{"formula": "lutetium fluoride", "sg": "P-3m1, trigonal", "case": "(10-10) face, d_slab = 9.9 Å", "xc": "GGA-PBEsol", "remark": "doubtful", "calculated bandgap [eV]": 6.9}
{"formula": "Li8SrCaB4O12", "sg": "P2/m, monoclinic", "xc": "HSE06@PBE", "calculated bandgap [eV]": 6.3}
{"formula": "CrMoO6", "sg": "P21/m", "xc": "rev-vdW-DF2", "calculated bandgap [eV]": 1.3}
{"formula": "MnPtAs", "sg": "F-43m, cubic", "xc": "GGA-PBE", "calculated bandgap [eV]": 0.0}
{"formula": "FeCo2", "case": "(0001)-oriented film, slab thickness ca. 12 Å, Miller indices {111} in the underlying cubic lattice, Pd substitution at the outermost Co positions", "xc": "GGA-PBE", "calculated bandgap [eV]": 0.0}
{"formula": "arsenic trisulfide", "sg": "P21/c, monoclinic", "case": "two-dimensional crystal, number of layers: 1", "xc": "HSE06@PBE", "calculated bandgap [eV]": 2.9, "lab value": "bulk As2S3 (monoclinic, P21/c): band gap = 2.5 eV"}
{"formula": "open-framework Si (Si24)", "sg": "Cmcm", "xc": "HSE06 hybrid DFT", "calculated bandgap [eV]": 1.0, "lab value": "band gap = 1.3 eV (orthorhombic o-Si24 (CAS zeolite type), quasidirect, approximate)"}
{"formula": "MgAg2", "sg": "Immm", "case": "(001) surface, 4.4 Å film", "xc": "DFT-LDA", "calculated bandgap [eV]": 0.0}
{"formula": "lithium antimonide", "sg": "P63/mmc, hexagonal", "xc": "HSE06@PBE", "calculated bandgap [eV]": 0.9, "lab value": "band gap = 1.0 eV (hexagonal, n-type)"}
{"formula": "Cu2CdSnTe2S2", "sg": "Fmm2, orthorhombic", "xc": "HSE06 hybrid DFT", "calculated bandgap [eV]": 0.5}
{"formula": "Mg2Zn", "sg": "P-62m, hexagonal", "case": "(10-10) face, d_slab = 13.9 Å", "xc": "WC", "calculated bandgap [eV]": 0.0}
{"formula": "Mn3Fe4", "sg": "R-3m", "xc": "GGA-PBEsol", "calculated bandgap [eV]": 0.0}
{"formula": "antiperovskite Mn3GaC", "xc": "AM05", "calculated bandgap [eV]": 0.0}
{"formula": "KNa2SbS4", "sg": "I-42m, tetragonal", "case": "(001) face, d_slab = 7.8 Å", "xc": "HSE06@PBE", "calculated bandgap [eV]": 3.5}
{"formula": "wurtzite GaAs", "sg": "P63mc", "case": "(11-20) surface, 6.0 Å film", "xc": "HSE06@PBE", "calculated bandgap [eV]": 1.4, "lab value": "bulk GaAs (F-43m): band gap = 1.4 eV (300 K)"}
{"formula": "AlCu", "sg": "P-6m2", "case": "(11-20) surface, 5.5 Å film", "xc": "r2SCAN meta-GGA", "calculated bandgap [eV]": 0.0, "lab value": "bulk AlCu (C2/m): band gap = 0 eV (metallic, no gap)"}
{"formula": "arsenic triselenide", "sg": "C2/m, monoclinic", "xc": "PBE+D3(BJ)", "calculated bandgap [eV]": 0.5, "lab value": "As2Se3 (amorphous): optical gap = 1.75 eV (approximate)"}
{"formula": "CdHgTe2", "sg": "P3m1", "xc": "optB86b-vdW", "calculated bandgap [eV]": 0.0}
{"formula": "Hg2AlIn3Se8", "sg": "C2, monoclinic", "xc": "HSE06@PBE", "calculated bandgap [eV]": 1.6}
{"formula": "zinc-blende ZnSe", "case": "(110) face, d_slab = 6.1 Å", "xc": "PBEsol+D3(BJ)", "calculated bandgap [eV]": 1.9, "lab value": "bulk ZnSe (F-43m): band gap = 2.8 eV (0 K)"}
{"formula": "ordered Pt2Ge0.5Si0.5", "sg": "C2/m, monoclinic", "case": "(010) face, d_slab = 8.0 Å", "xc": "PBE+rVV10L", "calculated bandgap [eV]": 0.0}
{"formula": "1T-HfS2", "sg": "P-3m1", "case": "sheet, 2 layers", "xc": "HSE06@PBE", "calculated bandgap [eV]": 2.1, "lab value": "bulk HfS2 (P-3m1): band gap = 1.9 eV"}
{"formula": "sinoite (disilicon dinitride oxide)", "case": "(010) face, d_slab = 11.0 Å", "xc": "HSE06@PBE", "calculated bandgap [eV]": 4.6}
{"formula": "ordered SnS1.5Se0.5", "sg": "Cm, monoclinic", "case": "two-dimensional crystal, 2-layer-thick film", "xc": "HSE06@PBE", "calculated bandgap [eV]": 1.7}